Computed values

- SiSeS in Pban, #50, As substitutional on Se, 1 in 16: PBE+D3(BJ) unit cell dimension a 5.534 Å, b 9.739 Å, cell length c 11.36 Å, average distance from the dopant site to its 2 nearest neighbors 2.356 Å, ΔV_atom/V_atom -0.557 %
- Ti2CoNiSi8 in Cmmm, #65, Zr substitutional on Ti, 1 in 4: GGA-PBE unit cell dimension a 7.155 Å, b 14.11 Å, cell length c 3.578 Å, average distance from the dopant site to its 8 nearest neighbors 2.738 Å, ΔV_atom/V_atom 1.868 %
- rhombohedral ZnIn2S4 in R3m, Sn substituting for In (6-fold site), 25% Sn: PBE+D3(BJ) unit cell dimension a 3.892 Å, cell length c 36.82 Å, average distance from the dopant site to its 6 nearest neighbors 2.708 Å, ΔV_atom/V_atom 1.341 %
- ordered Hg0.5Zn0.5Te in P3m1, #156, Bi substitutional on Hg (site 1 of 3), 11.1% Bi: GGA-PBE unit cell dimension a 4.536 Å, cell length c 22.74 Å, average distance from the dopant site to its 4 nearest neighbors 3.043 Å, ΔV_atom/V_atom 1.835 %